Simulation summary

crystal, space group, case, functional, zero-phonon line for hole capture in charge state 0 [eV], relaxation energy for hole capture in charge state 0 [eV], average vibrational quantum for hole capture by a center of charge 0 [meV], lower-bound estimate of the Huang–Rhys parameter S for hole trapping in charge state 0, classical activation energy for non-radiative capture of a hole by the defect with charge 0 [eV], vertical emission energy for radiative hole capture by the 0 state [eV]
OsSbSe, P2_1/c, substitutional iodine impurity at the selenium site, r2SCAN with HSE06 band edges, 1.25, 0.23, 22, 10.3, 1.11, 1.02